(001) body-centered cubic vanadium surface, 8.9 Å thick | MEAM (force field) | surface energy σ: 2.74 J m-2; vs measured: V (bcc, Im-3m): mean surface energy 2.5 J/m²